DFT results

[rSCAN] Al2Nb3Ti3C4 [P-3m1, #164]: average DOS within approximately ±0.4 eV of the Fermi level = 0.301 states/eV per atom
[PBEsol] osbornite (TiN), neutral N-site vacancy (V_N), cell size N_atoms = 32 (remark: doubtful: the result may have an error that comes from the set-up or the analysis): average DOS within approximately ±0.4 eV of the Fermi level = 0.428 states/eV per atom
[r2SCAN+rVV10] ordered TiS0.5Se1.5 [P3m1, #156], neutral H interstitial (H_i), cell size N_atoms = 24: average DOS within approximately ±0.4 eV of the Fermi level = 0.286 states/eV per atom
[PBE] rock-salt SnAs [Fm-3m], Sb substituting for As, 12.5% Sb (remark: doubtful): average DOS within approximately ±0.4 eV of the Fermi level = 0.437 states/eV per atom